DFT results

Task: estimate the r2SCAN result for orthorhombic silica in C2221, no. 20.
Answer: elastic stiffness C11 65.9 GPa, elastic stiffness C12 -7.0 GPa, elastic stiffness C13 -27.6 GPa, elastic stiffness C22 80.2 GPa, elastic stiffness C23 27.0 GPa and elastic stiffness C33 69.6 GPa

Task: estimate the r2SCAN result for monoclinic Na2O12Te4W in C2/c, no. 15.
Answer: elastic stiffness C11 98.3 GPa, elastic stiffness C12 39.9 GPa, elastic stiffness C13 26.8 GPa, elastic stiffness C22 58.4 GPa, elastic stiffness C23 12.7 GPa and elastic stiffness C33 62.7 GPa